Computed values

Compound  Space group  Method  Energy of formation [eV per atom]  measured
In2O3  Pnma  r²SCAN+rVV10  -1.71  In2O3 (Ia-3): formation enthalpy -927.4 kJ/mol (298 K)
Ru3Ge7  Im-3m  GGA-PBEsol  -0.26  -
TaNb4Se2S2  C2/m  r2SCAN meta-GGA  -0.89  -
cassiterite (SnO2)  -  r2SCAN meta-GGA  -1.87  formation enthalpy -2 eV/atom (rutile)